The ligand transfer F* + SiCl3(CH3) → Cl* + SiFCl2(CH3), which hands Cl to a top Si atom (originally bonded to 3 N and 1 F) on (0001) surface of β-Si<sub>3</sub>N<sub>4</sub> covered with 6.0 F/nm² and 6.0 NH/nm² (periodic surface cell, 1.50 nm² in area) was studied in HSE06-D3(BJ)//r2SCAN+rVV10 (remark: not checked against measurements), where its adsorption energy before reaction (negative if bound) equals -0.49 eV, its reaction energy (from the separated reactants to the separated products) equals 0.06 eV, its reaction energy (from the separated reactants to the adsorbed products, before desorption) equals -0.44 eV and its desorption energy of the gaseous product equals 0.50 eV.